Calculations on the (100) surface of tetragonal NiFe [P4/nmm] (3.7 Å thick film) with PBE yield a density of states within about 0.2 eV of the Fermi level of 1.236 states/eV per atom, a spin polarisation near the Fermi level of -72.49 % and a largest spin moment on one atom of 2.872 μB.
With LDA (VWN), we obtain for a two-dimensional structure of monoclinic ordered Hf$_{0.5}$Ti$_{0.5}$SSe [Pm] (N = 2 layers) (remark: doubtful) a density of states within about 0.2 eV of the Fermi level of 0.138 states/eV per atom.